At the HSE06@PBE level, the (11-20) surface of InAl2P3 (P3m1) (4.0 Å film) shows an E<sub>vac</sub> − E<sub>CBM</sub> of 3.41 eV.
At the PW91 level, the neutral N self-interstitial in trigonal AlIn<sub>3</sub>N<sub>4</sub> (P3m1) (supercell size: 32 atoms, reference: pure elements) (remark: doubtful: it includes the strain energy of another functional's geometry) shows an E<sub>f</sub> of 2.51 eV.
At the PBE level, Br replacing I in cubic double perovskite AgBa<sub>2</sub>O<sub>6</sub>I (sublattice concentration 1/4) (remark: doubtful: it includes the strain energy of another functional's geometry) shows a substitution energy of 2.01 eV.
According to SevenNet-l3i5+D3(BJ) (machine-learned potential), monoclinic YLuLa<sub>2</sub>O<sub>6</sub> (Pm) has a highest phonon frequency at q = 0 for the cell used in the calculation of 550.1 1/cm and an enthalpy of mixing ΔH<sub>mix</sub> from the Pm end members La<sub>3</sub>YO<sub>6</sub> and Lu<sub>3</sub>YO<sub>6</sub> of 11.78 meV/atom.